When an O vacancy near the interface of SiO2 on the polar faces of 4H-SiC (4.0 Å into the amorphous SiO2 from interface 1, the Si face, (0001), of 4H-SiC against SiO2, at a site bonded to 2 Si) is calculated with r2SCAN (remark: one site in one model; a nearby site is lower; a lower state of another sort isn't counted; the same calculation in HSE06 missed its lab check), the effective correlation energy U for defect charge q = +1 is 0.09 eV.
We ran HISS on amorphous InGaZnO4 (quenching rate = 270 K/ps) with one O atom replaced by N (at an O site originally bonded to Ga at 1.90 Å, Ga at 2.04 Å, In at 2.12 Å, In at 2.30 Å) (remark: a learned potential made the glass; not checked against measurements, and a related check on crystals missed; a single hole may be bound too weakly; one site in one model) and found that its U_eff is -0.52 eV.
We ran r2SCAN on a near-interfacial V_Si center in a Si3N4-on-Si(001) stack (3.8 Å into the Si from interface 2, at a site bonded to 4 Si) (remark: one site in one model; includes a wider rearrangement of the stack; the same calculation in HSE06 missed its lab check) and found that its effective correlation energy U for defect charge q = -1 is 0.55 eV.
When substitutional N on the O site in amorphous In-Zn-O (In:Zn = 1:3) (at an O site originally bonded to Zn at 1.92 Å, Zn at 2.15 Å, In at 2.17 Å, In at 2.43 Å) is calculated with DD-PBE0 (remark: a learned potential made the glass; not checked against measurements, and a related check on crystals missed; a single hole may be bound too weakly; one site in one model; includes a lasting rearrangement of the glass), the U_eff is -0.41 eV.
When interstitial oxygen in amorphous indium gallium zinc oxide (In:Ga:Zn = 10:1:1) (at a site where it rests at charge 0 as a peroxide ion, with O bonded to Zn at 2.10 Å, In at 2.28 Å, and O bonded to In at 2.18 Å, In at 2.19 Å, In at 2.37 Å) is calculated with DD-PBE0 (remark: a learned potential made the glass; not checked against measurements, and a related check on crystals missed; a single hole may be bound too weakly; one site in one model; includes a lasting rearrangement of the glass), the U_eff is -0.86 eV.
We ran HSE06 on a near-interface arsenic vacancy at the Al2O3/In0.5Ga0.5As(001) interface with cation termination (7.9 Å into the In0.5Ga0.5As from interface 2, the lower cation-terminated (001) face of In0.5Ga0.5As against Al2O3, at a site bonded to 2 Ga + 2 In) (remark: one site in one model; the defect moves or rebonds away from this site; includes a wider rearrangement of the stack; not converged with the cell's size; this method missed its lab check) and found that its effective correlation energy U for defect charge q = -2 is -0.14 eV.
When substitutional N on the O site in amorphous In-Ga-O (In:Ga = 1:1) (at an O site originally bonded to Ga at 1.98 Å, Ga at 2.04 Å, In at 2.16 Å, In at 2.54 Å) is calculated with HSE06 (remark: a learned potential made the glass; not checked against measurements, and a related check on crystals missed; a single hole may be bound too weakly; one site in one model), the U_eff is -0.70 eV.
We ran HSE06 on an interstitial O2 molecule in amorphous In-Zn oxide (In:Zn = 5:1) (at a site beside a void where it rests at charge 0 as a triplet O2 molecule, with O bonded to no metal, and O bonded to no metal) (remark: a learned potential made the glass; not checked against measurements, and a related check on crystals missed; one site in one model) and found that its U_eff is 0.11 eV.
When a Si dangling bond (backed by three Si, a centre of the Pb family) near the interface of structural model 2 of the Si(110)/SiO2 interface (1.2 Å into the Si from interface 1) is calculated with TASK (remark: one site in one model; the same calculation in HSE06 failed its lab check), the effective correlation energy U for defect charge q = 0 is 0.97 eV.
When an O vacancy near the interface of amorphous Al2O3 on amorphous SiO2 (4.4 Å into the amorphous Al2O3 from interface 1, at a site bonded to 3 Al) is calculated with HISS (remark: one site in one model; includes a wider rearrangement of the stack; not converged with the cell's size; a lower structure may be missing; the same calculation in HSE06 missed its lab check), the effective correlation energy U for defect charge q = +1 is -0.31 eV.
When O2 as a molecular interstitial in an amorphous oxide with cation composition In:Ga = 1:5 (at a site beside a void where it rests at charge 0 as a triplet O2 molecule, with O bonded to no metal, and O bonded to no metal) is calculated with DD-PBE0 (remark: a learned potential made the glass; not checked against measurements, and a related check on crystals missed; one site in one model; includes a lasting rearrangement of the glass), the U_eff is 0.39 eV.
When one N atom replacing one O atom in a-In2O3 (at an O site originally bonded to In at 2.06 Å, In at 2.08 Å, In at 2.19 Å, In at 2.24 Å) is calculated with r2SCAN (remark: a learned potential made the glass; not checked against measurements, and a related check on crystals missed; a single hole may be bound too weakly; one site in one model), the U_eff is 0.12 eV.
When hydrogen at an interstitial site near the junction of monoclinic-phase HfO2(001) and amorphous SiO2 (0.9 Å into the amorphous SiO2 from interface 1, bonded to 1 O at charge +1, bonded to 1 Si at charge -1) is calculated with r2SCAN (remark: one site in one model; the H stays a proton, with its electrons on the stack's own atoms; the same calculation in HSE06 missed its lab check), the effective correlation energy U for defect charge q = 0 is -2.97 eV.
We ran HISS on the nitrogen-on-oxygen substitutional defect in amorphous indium-gallium-zinc oxide (In:Ga:Zn molar ratio of 2:1:1) (at an O site originally bonded to Ga at 1.86 Å, Ga at 1.88 Å, Zn at 2.10 Å, In at 2.14 Å) (remark: a learned potential made the glass; not checked against measurements, and a related check on crystals missed; a single hole may be bound too weakly; one site in one model) and found that its U_eff is -1.19 eV.
When O_i in a-In-Ga-O (In:Ga = 2:1) (at a site where it rests at charge 0 as a peroxide ion, with O bonded to In at 2.12 Å, In at 2.19 Å, and O bonded to In at 2.22 Å, In at 2.25 Å, In at 2.35 Å) is calculated with HSE06 (remark: a learned potential made the glass; not checked against measurements, and a related check on crystals missed; a single hole may be bound too weakly; one site in one model), the U_eff is -1.40 eV.
When N on O's site in amorphous In-Ga-Zn oxide (In:Ga:Zn = 1:1:4) (at an O site originally bonded to Ga at 1.85 Å, Ga at 1.85 Å, Zn at 1.92 Å) is calculated with HSE06 (relaxed in HSE06) (remark: a learned potential made the glass; not checked against measurements, and a related check on crystals missed; one site in one model), the U_eff is 0.17 eV.
When a Si dangling bond (backed by three Si, a centre of the Pb family) near the interface of SiO2 on Si0.75Ge0.25(110) strained to Si (1.0 Å into the Si0.75Ge0.25 from interface 1) is calculated with r2SCAN (remark: one site in one model; the same calculation in HSE06 failed its lab check on Si and SiC), the effective correlation energy U for defect charge q = 0 is 0.73 eV.
When the nitrogen-on-oxygen substitutional defect in amorphous indium-gallium-zinc oxide (In:Ga:Zn molar ratio of 2:1:2) (at an O site originally bonded to Ga at 1.82 Å, Ga at 1.85 Å, Zn at 1.98 Å) is calculated with DD-PBE0 (remark: a learned potential made the glass; not checked against measurements, and a related check on crystals missed; a single hole may be bound too weakly; one site in one model), the U_eff is 0.07 eV.
We ran HISS on V_O near the a-HfO2/a-InGaZn4O7 interface (6.7 Å into the amorphous InGaZn4O7 from interface 1, at a site bonded to 2 Ga + 1 Zn) (remark: one site in one model; not converged with the cell's size; a lower structure may be missing; the same calculation in HSE06 missed its lab check) and found that its effective correlation energy U for defect charge q = +1 is -2.38 eV.
When a missing O atom near the interface of Al2O3 with 4H-SiC(0001) (1.8 Å into the amorphous Al2O3 from interface 2, the C face, (000-1), of 4H-SiC against Al2O3, at a site bonded to 3 Al) is calculated with HSE06 (remark: one site in one model; this method missed its lab check), the effective correlation energy U for defect charge q = 0 is 1.24 eV.
When Si dangling bond back-bonded to two Si and one O near the interface of the ZrO2/SiO2/Si(001) stack (0.5 Å into the Si from interface 4, the lower (001) face of Si against SiO2) is calculated with HSE06 (remark: one site in one model; this method failed its lab check), the effective correlation energy U for defect charge q = 0 is 0.84 eV.
We ran r2SCAN on an O2_i molecule in a-In-Ga-Zn-O at an In:Ga:Zn atomic ratio of 1:3:6 (mean over sites beside voids) (remark: a learned potential made the glass; not checked against measurements, and a related check on crystals missed) and found that its U_eff is 0.01 eV.
We ran HISS on a single O2 molecule in an interstitial position in amorphous Ga2O3 (at a site beside a void where it rests at charge 0 as a triplet O2 molecule, with O bonded to no metal, and O bonded to no metal) (remark: a learned potential made the glass; not checked against measurements, and a related check on crystals missed; one site in one model) and found that its U_eff is 0.48 eV.
We ran HSE06 on substitutional N on the O site in amorphous In-Ga-O (In:Ga = 3:1) (at an O site originally bonded to Ga at 1.82 Å, In at 2.23 Å, In at 2.24 Å) (remark: a learned potential made the glass; not checked against measurements, and a related check on crystals missed; a single hole may be bound too weakly; one site in one model) and found that its U_eff is -0.13 eV.
We ran HSE06 on the nitrogen-on-oxygen substitutional defect in amorphous indium-gallium-zinc oxide (In:Ga:Zn molar ratio of 3:2:1) (at an O site originally bonded to In at 2.08 Å, In at 2.13 Å, In at 2.27 Å) (remark: a learned potential made the glass; not checked against measurements, and a related check on crystals missed; a single hole may be bound too weakly; one site in one model) and found that its U_eff is -0.48 eV.
When near-interfacial O_i defect in an a-SiO2/a-InGaZnO4 stack (6.2 Å into the amorphous InGaZnO4 from interface 2, bonded to 1 In + 1 O + 1 Zn at charge +2, bonded to 2 Ga + 1 In + 1 Zn at charge -2) is calculated with HSE06 (remark: one site in one model; the defect moves or rebonds away from this site; not converged with the cell's size; an unsure charge correction; this method missed its lab check), the effective correlation energy U for defect charge q = +1 is -0.41 eV.
When O_i in a-In-Zn-O (In:Zn = 2:1) (at a site where it rests at charge 0 as a peroxide ion, with O bonded to In at 2.18 Å, In at 2.28 Å, In at 2.38 Å, In at 2.59 Å, and O bonded to In at 2.23 Å, In at 2.33 Å, In at 2.49 Å) is calculated with HISS (remark: a learned potential made the glass; not checked against measurements, and a related check on crystals missed; a single hole may be bound too weakly; one site in one model; a lower form of another sort isn't counted), the U_eff is -0.85 eV.
When interstitial O in amorphous In-Ga-Zn oxide (In:Ga:Zn = 5:1:6) (at a site where it rests at charge 0 as a peroxide ion, with O bonded to Zn at 1.97 Å, Zn at 1.99 Å, and O bonded to In at 2.15 Å, In at 2.24 Å) is calculated with HSE06 (remark: a learned potential made the glass; not checked against measurements, and a related check on crystals missed; a single hole may be bound too weakly; one site in one model), the U_eff is -0.91 eV.
We ran HSE06 (relaxed in HSE06) on interstitial oxygen in amorphous indium gallium zinc oxide (In:Ga:Zn = 4:1:1) (mean over sites) (remark: a learned potential made the glass; not checked against measurements, and a related check on crystals missed) and found that its U_eff is -0.70 eV.
We ran HSE06 on an O vacancy near the interface of amorphous HfO2 on amorphous InGa3Zn2O8 (0.7 Å into the amorphous InGa3Zn2O8 from interface 1, at a site bonded to 1 Ga + 1 Hf + 1 Zn) (remark: one site in one model; a nearby site is lower; a lower state of another sort isn't counted; includes a wider rearrangement of the stack; not converged with the cell's size; a lower structure may be missing; this method missed its lab check) and found that its effective correlation energy U for defect charge q = +1 is -1.45 eV.
We ran HISS on a single oxygen vacancy near the interface between (100)-oriented orthorhombic Hf0.5Zr0.5O2 and the amorphous SiO2 beneath it (0.4 Å into the orthorhombic Hf0.5Zr0.5O2 from interface 2, at a site bonded to 1 Hf + 1 Zr) (remark: one site in one model; the same calculation in HSE06 missed its lab check) and found that its effective correlation energy U for defect charge q = +1 is -0.07 eV.
We ran HSE06 on interstitial oxygen in amorphous indium gallium zinc oxide (In:Ga:Zn = 1:2:1) (at a site where it rests at charge 0 as a peroxide ion, with O bonded to Zn at 2.04 Å, Zn at 2.04 Å, Zn at 2.05 Å, and O bonded to Ga at 2.01 Å, In at 2.20 Å) (remark: a learned potential made the glass; not checked against measurements, and a related check on crystals missed; a single hole may be bound too weakly; one site in one model; includes a lasting rearrangement of the glass) and found that its U_eff is -0.98 eV.